First-principles data

Crystal & Space group & Case & observed & Functional & Remark & Calculated E_g [eV] \\
\hline
BaScAuTe3 & P21/m & - & - & GGA-PBEsol & - & 0.0 \\
ZrO2 & C2/m & (010) surface, 10.4 Å film & bulk ZrO2 (phase not stated): band gap = 5.8 eV & HISS+SOC & - & 5.6 \\
BaZn2Al5 & Immm & (010) surface, 11.0 Å film & - & HSE & - & 0.0 \\
RaCa₂As₂ & #164 & (112̄0) surface plane, d_slab = 4.9 Å & - & HSE & - & 1.6 \\
NbMo₂ & #139 & - & - & HISS & - & 0.0 \\
KYO₂ & #194 & (112̄0) surface plane, d_slab = 5.1 Å & - & HSE & - & 2.7 \\
MnScBiFeO6 & R3 & - & - & GGA-PBEsol & - & 0.0 \\
CsCrVCl₆ & #149 & (112̄0) surface plane, d_slab = 6.2 Å & - & GGA-PBEsol & - & 0.2 \\
HfTa₂WC₄ & #10 & - & - & HSE & - & 0.0 \\
HfIn2 & I41/amd & - & - & HSE & - & 0.0 \\
YTiGe & #139 & (100) surface plane, d_slab = 8.0 Å & - & HSE12 & - & 0.0 \\
YPdNiIn & #216 & (110) surface plane, d_slab = 4.6 Å & - & HSEsol+SOC & - & 0.0 \\
Sc2GeTe & R3m & (11-20) surface, 5.9 Å film & - & MS-B86bl & - & 0.0 \\
Zr₂TiSnTe₈ & #10 & - & - & HSE06+D3(BJ) & - & 0.0 \\
PdAgSn₄ & #123 & (101) surface plane, d_slab = 15.1 Å & - & HSE & - & 0.0 \\
InGaSb₂ & #31 & - & Ga0.5In0.5Sb (alloy, F-43m): band gap = 0.43 eV & r²SCAN & doubtful: the gap is so narrow that the bands may be crossed or inverted & 0.1 \\
ScZrS & #129 & (100) surface plane, d_slab = 5.4 Å & - & r²SCAN & - & 0.0 \\
Ba₄MgIn & #123 & (110) surface plane, d_slab = 9.0 Å & - & HSE & - & 0.0 \\
TiNbC2 & P4/mmm & (110) surface, 4.4 Å film & - & optB88-vdW & - & 0.0 \\
TiAgIn & #194 & (112̄0) surface plane, d_slab = 4.6 Å & - & DFT-LDA & - & 0.0 \\
Cd₂Hg₂ZnSe₄S & #8 & - & - & HSE & - & 0.9 \\
BaCuSn & #129 & (100) surface plane, d_slab = 9.4 Å & - & GGA-PBEsol & - & 0.0 \\
CsNaPo & #129 & (100) surface plane, d_slab = 5.4 Å & - & HSE & - & 2.0 \\
TiBiO4 & Cmcm & - & - & HSE & - & 0.0 \\
CsAgBiCl₆ & #5 & (100) surface plane, d_slab = 3.6 Å & - & GGA-PBEsol & - & 0.0 \\
iron indium selenide & #121 & - & - & HSE & - & 1.4 \\
Ti₆CoCu & #139 & (100) surface plane, d_slab = 10.5 Å & - & HSE & - & 0.0 \\
HfV₃In₂C₂ & #156 & (112̄0) surface plane, d_slab = 4.6 Å & - & r2SCAN+rVV10 & - & 0.0 \\
Sc₂BiSe & #160 & (112̄0) surface plane, d_slab = 7.8 Å & - & MS-PBEl & doubtful: the gap is so narrow that the bands may be crossed or inverted & 0.0 \\
BiSbS₃ & #12 & - & - & evGW@r2SCAN & - & 1.2 \\
Ca₂CdSb₂ & #36 & - & - & BEEF-vdW & - & 0.5 \\
ZrSn₄S₁₀ & #12 & 2D slab, 1 layer thick & - & HISS & - & 2.2 \\